Q: What does r2SCAN+U give for rhombohedral Ba₂CaCo₂O₆ [R-3m]?
A: The E_above_hull is 82 meV/atom and the crystal density is 4.79 g/cm3.